With PET-MAD-S 1.6 (machine-learned potential), we obtain for CoNiSi4 in R-3m (biaxial ε_∥ = -0.8%, (0001) plane) a volume of 12.5 Å³/atom.
Calculations on Sr2ZrPbO6 in Fm-3m with MACE-MPA-0 (machine-learned potential) yield a polycrystalline longitudinal sound velocity of 6.031 km/s, a transverse sound velocity v_t of the polycrystalline aggregate of 3.255 km/s and a θ_D from elastic constants of 436.7 K.
Calculations on ordered Ga0.5Al0.5Bi in P3m1 (under uniaxial strain of -0.8% in the [0001] direction) with GGA-PBEsol (remark: without LO-TO splitting) yield a highest-frequency Γ mode without LO–TO splitting of 285 cm^-1.
Calculations on Co2AgCu2 in R-3m with r²SCAN yield a volume of 12.5 Å³/atom.
With GGA-PBEsol, we obtain for ordered Sn0.1Ge0.6Si0.3 in Cm a volume of 22.9 Å³/atom.
Calculations on HfSnSe4 in Pmn21 (P = 20 GPa) with PET-MAD-S 1.6 (machine-learned potential) yield a volume of 20.8 Å³/atom.
With LDA, we obtain for Cs4WTeO6 in P3 (under +4.5% shear between [1-100] and [11-20]) a calculated energy gap of 2.10 eV.
With PBEsol0, we obtain for Li2FeO3 in Cmc21 (biaxial ε_∥ = +1%, (100) plane) (remark: doubtful: the step to a band edge, which was taken from another method's bands, may not hold here) a calculated energy gap of 2.94 eV.